Calculated properties

O hopping along Si²⁺-O-Si⁴⁺ at a Si(001)/SiO2 interface, model B (across 16: Si-O-Si 145°) was studied in r²SCAN (VASP, relaxed, arrangements: 3), where its energy change in the hop equals 0.000 eV. Within r²SCAN, a (21-30) grain boundary in Ru, second form, with its roomy atom taken out and its tight atom taken out is found to have a segregation energy per defect of -1.11 eV, a boundary energy of 3.705 J/m², an excess volume of 0.762 Å and a specific resistance of 1.100 fΩ m². Within HSE06 with spin–orbit coupling, As substituting for Si in plane 4 (site 4, 4 Si neighbors) at the a-Ti$_{0.50}$Si$_{0.50}$/Si interface, sample 26 is found to have a segregation energy from the bulk of -0.3 eV and a shift of the electron barrier of -0.485 eV. Within CCSD(T) at the basis limit, the formation of H$_3$Ge–SiH(NH$_2$)–I by insertion of SiH(NH$_2$) into H$_3$Ge–I is found to have a binding energy of the complex of 12.55 kJ/mol, an insertion barrier of 34.16 kJ/mol and a reaction energy of -182.84 kJ/mol. O/Al(111) (ε = -3%) was studied in r²SCAN (VASP, four layers), where its O adsorption energy at 1/4 ML equals -4.52 eV and its O adsorption energy from 1/4 to 1/2 ML equals -4.66 eV. a Σ13(134) grain boundary in Mo with O at interstitial sites 1 and 3 was studied in r²SCAN, where its excess volume equals 0.622 Å and its specific resistance equals 1.264 fΩ m². Within HSE06 (VASP, unrelaxed), Se for Si in plane 5 (site 4, with 4 Si as neighbours) at a contact of amorphous Ti0.50(Si,Ge)0.50 on Si0.5Ge0.5, wide sample 5 is found to have a segregation energy from the bulk of -0.77 eV and a shift of the electron barrier of -0.794 eV. a (10$\bar{1}$2) GB in Ru with S inserted in interstice 1 was studied in r²SCAN (VASP, on a learned potential's structure, cutoff ev: 450, mesh ang: 32, semicore: True), where its segregation energy per defect equals -1.36 eV and its boundary energy equals -0.25 J/m². oxygen on a -1% strained rhenium (0001) surface with a layer of osmium just beneath the top atomic layer was studied in the mean of r²SCAN and BEEF-vdW, where its O adsorption energy at 1/4 ML equals -3.48 eV, its upright O vibration at 1/4 ML equals 547 cm⁻¹ and its energy of swapping the top two layers under oxygen equals 0.35 eV/atom. Within r²SCAN (VASP, relaxed, cells: 2, spin orbit: False), In for Ge in plane 3 (site 4, with 1 Ti, 1 Ge and 3 Si as neighbours) at a contact of amorphous Ti0.33(Si,Ge)0.67 on Si0.5Ge0.5, sample 4 is found to have a segregation energy from the bulk of -0.66 eV, a shift of the electron barrier of 0.431 eV and a volume added by the dopant of 6.69 Å³. Within the mean of r²SCAN and BEEF-vdW, the oxygen adlayer formed by exposing Mo(110) to 300 langmuirs of O$_2$ at 600 K is found to have an adsorption energy of the last O atoms of -3.22 eV and a mean O adsorption energy of -3.78 eV. Ga substituting for Si in atomic layer 1 of the interface between amorphous Ti$_{0.50}$Si$_{0.50}$ and Si (site 4, coordinated by 4 Ti and 4 Si, sample 3) was studied in r²SCAN, where its volume added by the dopant equals 2.14 Å³, its energy left once the dopant is taken out equals 0.0020 eV and its volume change left once the dopant is taken out, in size equals 0.14 Å³. Within CCSD(T) at the basis limit, the insertion of AlH into H3Si-Cl is found to have a binding energy of the complex of 14.32 kJ/mol, an insertion barrier of 34.76 kJ/mol and a reaction energy of -188.80 kJ/mol. the formation of ClH$_2$Si–Al(CH$_3$)–Cl by insertion of Al(CH$_3$) into ClH$_2$Si–Cl was studied in ωB97M-V (Psi4, def2-TZVPD), where its insertion barrier equals 26.34 kJ/mol. interstitial B in the amorphous film of an a-Ti$_{0.50}$(Si,Ge)0.50/Si$_{0.5}$Ge$_{0.5}$ contact (site 3, 3 Ti, 3 Ge and 1 Si neighbors, sample 3) was studied in HSE06 with spin–orbit coupling, where its segregation energy from the bulk equals -1.35 eV and its shift of the electron barrier equals 0.112 eV. O* on Zr_ML/Nb/Zr(0001) was studied in the mean of r²SCAN and BEEF-vdW, where its O adsorption energy at 1/4 ML equals -6.18 eV and its energy of swapping the top two layers under oxygen equals 0.56 eV/atom. O$_2$ on Re(0001) in the presence of 1/4 ML of O adatoms was studied in r²SCAN (VASP, free layers: 2, k points: 12, layers: 4) (remark: may be unconverged), where its work function before O2 arrives equals 5.10 eV. an oxygen adlayer on a Co(ML)/Co/Ni(111) stack subjected to -2% strain was studied in the mean of r²SCAN and BEEF-vdW, where its O adsorption energy at 1/4 ML equals -2.45 eV, its O adsorption energy from 1/4 to 1/2 ML equals -1.50 eV and its energy of swapping the top two layers under oxygen equals 0.00 eV/atom. Within r²SCAN (our DFT code, on a learned potential's structure, grain ang: 15, mesh ang: 24, relaxed ang: 11), a Σ11(332) grain boundary in Ir with Cl for its roomy atom and Cl for its tight atom is found to have a segregation energy per defect of -2.76 eV. In for Si in plane 3 (site 1, with 4 Si as neighbours) at a contact of amorphous Ti0.50Si0.50 on Si, sample 11 was studied in HSE06 (VASP, unrelaxed, spin orbit: False), where its segregation energy from the bulk equals -0.8 eV and its shift of the electron barrier equals 0.359 eV. the insertion reaction of SiHF with the H$_3$Si–NH$_2$ σ bond was studied in CCSD(T) at the basis limit, where its binding energy of the complex equals 76.58 kJ/mol, its insertion barrier equals -19.36 kJ/mol and its reaction energy equals -211.27 kJ/mol. Within r²SCAN (VASP), oxygen on Rh_ML/Ru(0001) exposed to 250 L O$_2$ at 200 K is found to have an adsorption energy of the last O atoms of -1.16 eV and a mean O adsorption energy of -1.84 eV. Within the mean of r²SCAN and BEEF-vdW, oxygen adsorbed on a single atomic layer of technetium over iridium on tungsten (110) subjected to -3% strain is found to have a O adsorption energy at 1/4 ML of -5.96 eV and an energy of swapping the top two layers under oxygen of 0.63 eV/atom. a Σ5(210) boundary in copper modeled in a 2-fold cell with an interstitial carbon impurity at site 2 was studied in r²SCAN (our DFT code, on a learned potential's structure, coarse mesh), where its segregation energy per defect equals -0.94 eV and its boundary energy equals 0.46 J/m².